According to PBEsol, monoclinic (P21/c) Hf0.5Zr0.5O2 with Ce on 12.5% of the cation sites (stress-free, one quasi-random Hf14Zr14Ce4O64 cell) has a pseudocubic short-axis length of 5.178 Å, a bpc (apc ≤ bpc ≤ cpc) of 5.222 Å and a longest edge of the pseudocubic cell of 5.343 Å. At the r2SCAN level, an O atom (bonded to 1 In, 1 Ga and 1 Zn; to 1 In and 2 Ga without the defect; 1.88 Å from the defect) at an O vacancy (charge +2; the missing O was bonded to 2 In, 1 Ga and 1 Zn; nearest metals Ga at 2.0 Å, In at 2.1 Å, In at 2.5 Å, Zn at 2.6 Å and Zn at 3.2 Å) in amorphous multicomponent oxide with In, Ga and Zn cations in a mole ratio of 4:2:3 (remark: such values missed their lab check; a learned potential made the glass; the sign means little, as η is near 1) shows a C_Q(¹⁷O) of 4.04 MHz and a quadrupole asymmetry parameter η of 0.94. According to PBE0-D3(BJ)//ωB97X-D3(BJ), the dissociative (e,2e) reaction of gas-phase HfI3 leading to neutral HfI2 and the I⁺ ion (remark: not checked against measurements; includes a large, rough spin-orbit shift) has a thermochemical threshold at 0 K of 14.14 eV. At the rev-vdW-DF2 on r²SCAN+rVV10 geometries level, one Cl2 molecule in porous organosilicate glass (SiCOH) with two methyl groups to three Si (modelled as Si27C18O45H54) (at one cell's bottleneck, centred 2.71 Å from the nearest atom of the undisturbed glass, closest contact Cl to H 2.78 Å) (remark: not checked against measurements; the glass is a bond-switching model; for the intact gas, which may also react with the glass; what the saddle joins is unconfirmed; the barrier is only a lower bound for its path) shows an activation energy for permeation, from the gas phase to the top of the easiest path through the glass of -0.29 eV and an overall diffusion barrier along the optimal minimum-energy path (MEP) through the glass, referenced to the lowest-energy site of 0.18 eV. At the rev-vdW-DF2 level, the band of the bend of SiH bonded to three Si (mixed with the bend of SiH bonded to Ge and two Si; 4 modes per cell) at the reacting site after the step Cl* + H* → HCl(g) (at two bonded surface atoms (Si-Cl and Ge-H)) on Si(110) surface with all other sites capped by H (1.3 nm² cell) (remark: not checked against measurements; the product may have lower forms) shows an IR band intensity per simulation cell (electric field along the surface normal) of 1.8 km/mol. At the LDA level, perovskite CaTiO3 with 3 La for Ca and 3 Al for Ti in 8 formula units (one quasi-random cell, stress-free, space group P1, pseudocubic axes a ≤ b ≤ c, single domain at 0 K and fixed strain) (remark: the same calculation in r2SCAN+rVV10 missed its lab check; the perovskite cell's tilts and polarity may come from its cation order; the cell is polar, so this may be a frozen ferroelectric's response; r2SCAN+rVV10 overestimates undoped CaTiO3's permittivity) shows a mean static relative permittivity of 57.9, an a-axis static dielectric constant of 60.7, an εb(0) of 72.6 and a static permittivity εc of 40.3. At the B2GP-PLYP-D3(BJ)//ωB97X-D3(BJ) level, the gas-phase dissociative electron attachment e⁻ + Ru(CO)3(PF3) → Ru(CO)3 + PF3⁻ (remark: not checked against measurements) shows a thermochemical threshold at 0 K of 2.16 eV. At the PBEsol + Landauer transport level, the bcc Mo(110) / 1 atomic plane of bcc Ta(110) / bcc Mo(110) junction (listed from the bottom up, strained by up to 3.1%, close-packed rows parallel) (remark: the same calculation in r2SCAN missed its lab check on sharp joins of pure metals; an idealized interface) shows a specific resistance (resistance × area) of 0.393 fΩ m², an electron reflection coefficient R (mean) of 31.5 % and a G/A (Landauer) of 0.8011 ×10¹⁵ S/m². At the RPBE on r²SCAN geometries level, interstitial Mo in amorphous WN (relaxed from the largest voids, mean over sites) (remark: the same calculation in r2SCAN missed its lab check; a learned potential made the glass; a lower path may be missing; other atoms move most in some hops; single hops understate the barrier to diffusion) shows a min Em (single hop) of 1.40 eV and an E_sol at the saddle point of the easiest hop, referenced to bulk Mo of 1.59 eV. According to PBE0-D3(BJ)//ωB97X-D3(BJ), the gas-phase dissociative electron attachment e⁻ + HfCp2H2 → HfCpH2⁻ + Cp (remark: not checked against measurements; a ground state's spin is unsure) has a thermochemical threshold at 0 K of 4.43 eV. At the r2SCAN level, an O atom (bonded to 2 Ga and 1 Zn; 3.86 Å from the defect) at an O vacancy (charge +2; the missing O was bonded to 2 In and 1 Zn; nearest metals In at 2.2 Å, Ga at 2.4 Å, Zn at 2.7 Å, Ga at 3.0 Å and In at 3.0 Å) in amorphous-phase InGaZnO4 (remark: not checked against measurements; a learned potential made the glass; without the cell's charged background, about 0.2 eV higher per unit of positive charge; with the core hole its sign may differ) shows an O 1s XPS binding energy shift (initial-state approximation) referenced to the mean of all O sites in the defect-free film of -0.54 eV and a change in the atom's initial-state O 1s binding energy on introducing the defect of -0.12 eV. At the LC-ωPBE-D3(BJ)/SMD//B3LYP-D4 with no outer waters level, the conversion of [Sn(OH)4(H2O)2] to [Sn(NH3)(OH)4(H2O)] in water with uptake of NH3 and release of H2O (remark: not checked against measurements, and ωB97M-V/SMD's mean absolute error on binding constants is 8.1 log units) shows a logarithm of the equilibrium constant (log_10 K) at 25 °C of 6.4. According to transition-state theory on r²SCAN+rVV10, (dimethylamino)trimethylsilane adsorbed on a-Al2O3 with 7.2 F/nm² (1.11 nm² cell) (remark: not checked against measurements; one patch of a glass that a learned potential made; the slab has a lower form) has an Arrhenius activation energy for molecular desorption (250 °C) of 1.74 eV, a log10 of the prefactor of molecular desorption in s⁻¹ at 250 °C of 19.8, a lg(k_des/s⁻¹), molecular desorption, T = 150 °C of -1.0, a lg(k_des/s⁻¹), molecular desorption, T = 250 °C of 3.0, a lg(k_des/s⁻¹), molecular desorption, T = 350 °C of 5.7 and a lg(k_des/s⁻¹), molecular desorption, T = 450 °C of 7.6. According to r²SCAN+rVV10, Sc-doped zinc-blende GaN (4.17% of cations replaced) (stress-free, one quasi-random Ga46Sc2N48 cell) (remark: not checked against measurements) has an energy referenced to the wurtzite polymorph of 18.2 meV per formula unit. According to rev-vdW-DF2, Al/Ir-terminated IrAl(110) with F in a subsurface interstitial position (the most weakly bound atom of an adsorbed layer of 9.8 F atoms/nm² (5 per cell), with the others left on the surface, most stable site 2.15 to 4.3 Å deep) (remark: the layer reconstructs the surface, and other reconstructions may be lower; a whole plane shifted sideways, so it may depend on the slab's size; metastable, as a structure with a displaced host atom lies over 1 eV lower) has a vertical position of F above the clean surface's outermost atoms of -2.76 Å, a d_min(F–Al) of 1.79 Å, a shortest distance from this fluorine atom to another fluorine atom of the layer of 4.89 Å and a net Bader charge of F of -0.93 e. At the HISS level, vacant O site near the junction of Si4O5N2 with the (001) surface of Si (4.7 Å into the amorphous Si4O5N2 from interface 1, total charge +1, reaction: among the atoms of Si-H-Si, a step that breaks Si-H and forms N-H) (remark: one path at one site in one model; a more direct path may be much lower; not checked against measurements) shows an Ea,fwd of 3.41 eV.